Simulation summary

Crystal, System, Method, Minimum Ir–Cl distance between central atom and ligand [angstrom], Longest centre–ligand distance r_max(Ir–Cl) [angstrom], Interatomic distance d(Ir-O) [angstrom], Minimum bond angle θ(Cl–Ir–Cl) [°], Largest Cl–Ir–Cl bond angle [°], Narrowest Cl–Ir–O angle [°]
gaseous IrCl3(OH), name: trichloro(hydroxo)iridium, ωB97X-D3(BJ), 2.200, 2.237, 1.885, 91, 175, 87